compound; symmetry; system; method; remark; isotropic ⁷³Ge hyperfine constant [MHz]; anisotropic ⁷³Ge hyperfine coupling constant b (A∥ = a + 2b) [MHz]
Ge-I; -; Ti at an interstitial site, at the measured lattice, charge +1, spin 3/2, about Td symmetry, nucleus: Ge with 4 Ge at 2.45 Å, 8.49 Å from the atom with the most spin, mean of 12 alike; r2SCAN on HSE06 geometries; the isotropic part lacks core polarization; -0.55; 0.01
alpha-quartz GeO2; P3_121, No. 152; Al incorporated on the Ge sublattice, charge 0, spin 1/2, about C1 symmetry, nucleus: Ge with 4 O at 1.72 to 1.82 Å, 1.82 Å from the atom with the most spin; PBEsol on HSE06 geometries; "HSE06, which gave the structure, may spread the hole too far; the isotropic part lacks core polarization"; 11.5; 0.24
zincblende Si0.5Ge0.5; -; Y incorporated on the Si sublattice, an ordered alloy, charge 0, spin 1/2, about Cs symmetry, nucleus: Ge with 4 Si at 2.40 to 2.42 Å, 3.24 Å from the atom with the most spin; HSE; "sensitive to the k-mesh; rough, as it's sensitive to the k-mesh; the isotropic part lacks core polarization"; -12.4; -1.02